{"compound": "Cd2Zr3O8", "space_group": "C2/m", "method": "r2SCAN", "remark": "doubtful", "mh* (harmonic average over directions) [m0]": 1.786}
{"compound": "C₈H₆N₂O₂S₄", "space_group": "P-1", "system": "under 1 GPa pressure", "method": "r2SCAN+rVV10", "mh* (harmonic average over directions) [m0]": 0.737}
{"compound": "Au1 Bi3 O6", "space_group": "P2/m", "method": "MGGAC", "remark": "doubtful", "mh* (harmonic average over directions) [m0]": 1.927}
{"compound": "C₁₄H₈Fe₂N₆O₄S₄", "space_group": "P-1", "system": "under 6 GPa pressure", "method": "HSE06+D3", "mh* (harmonic average over directions) [m0]": 1.569, "maximum spin magnetic moment on a single atom [Bohr magnetons]": 3.199}